Simulation summary

At the r²SCAN+rVV10 level, the v_Cu^× defect (next to 4 Ag, 4 Co and 4 Cu) in Cu3AgCo (I4mm) (25 atoms/cell) (remark: doubtful: the cells may be in different spin or electronic states, so their differences needn't come from the stated change) shows a density of states within about 0.4 eV of the Fermi level of 0.421 states/eV per atom and a spin polarisation near the Fermi level of -35.57 %.